Be5Te4S [Cc, #9] was studied in PBEsol, with HSE06's band energies, where its percentage of hole resistivity due to acoustic phonon scattering (rounded to the nearest 5%) equals 10 %, its hole momentum relaxation time equals 150 fs, its hole mobility μh along the most favorable axis, calculated with full matrix elements equals 770 cm²/(V s), its absolute value of the Seebeck coefficient S at p = 10¹⁸ cm⁻³ (p-type, same model) equals 350 uV/K, its hole density-of-states effective mass (HSE06 bands) equals 0.48 m_0 and its weighted hole mobility μ(m*_DOS/me)^(3/2) equals 170 cm²/(V s).
Within PBEsol, with HSE06's band energies, BeCd2HgTe4 [P-4m2, #115] (carriers: holes) is found to have a percentage of hole resistivity due to acoustic phonon scattering (rounded to the nearest 5%) of 5 % and a hole density-of-states effective mass (HSE06 bands) of 0.26 m_0.
HfI2 [P6_3/mmc, #194] (carriers: holes) was studied in PBEsol, with HSE06's band energies, where its percentage of hole resistivity due to acoustic phonon scattering (rounded to the nearest 5%) equals 45 % and its hole density-of-states effective mass (HSE06 bands) equals 0.58 m_0.
Within PBEsol, with HSE06's band energies, Be3MgTe4 [I-42m, #121] (carriers: holes) is found to have a percentage of hole resistivity due to acoustic phonon scattering (rounded to the nearest 5%) of 5 % and a hole density-of-states effective mass (HSE06 bands) of 0.51 m_0.